Calculated properties

A sheet of platinum diselenide (two layers, parallel, Se over Pt) was studied in HSE06 hybrid DFT, where its electron affinity equals 4.42 eV.
Within r2SCAN meta-GGA, a sheet of WSeTe (remark: doubtful) is found to have an electron affinity of 3.88 eV.
A sheet of WSTe (two layers, turned 180°, S over W) was studied in DFT-LDA (remark: doubtful), where its electron affinity equals 3.27 eV.
Within optB88-vdW, a sheet of zirconium disulfide (two layers, turned 180°, S over a deeper S) is found to have an electron affinity of 5.68 eV.
Within PBE+D3, a sheet of BiSbTe3 (two layers, parallel, Te over Te) (remark: doubtful) is found to have an electron affinity of 4.38 eV.
A sheet of cadmium chloride (two layers, turned 180°, Cl over Cl) was studied in PBE+D3(BJ), where its electron affinity equals 4.17 eV.
A sheet of BiSbSeTe2 was studied in optB86b-vdW (remark: doubtful), where its electron affinity equals 4.49 eV.
Within PBE+D3(BJ), a sheet of BiInSeTe2 (two layers, parallel, Te over In) (remark: doubtful) is found to have an electron affinity of 5.20 eV.
A sheet of Ge2SbBiSe5 (two layers, turned 180°, Se over a deeper Se) was studied in rev-vdW-DF2 (remark: doubtful), where its electron affinity equals 4.89 eV.
Within PBE+D3(BJ), a sheet of Ga2SeS (two layers, turned 180°, Se over S) (remark: doubtful) is found to have an electron affinity of 4.29 eV.
A sheet of indium monoselenide was studied in PBE+D3(BJ), where its electron affinity equals 4.37 eV.
Within PBEsol+D3, a sheet of indium monosulfide is found to have an electron affinity of 4.78 eV.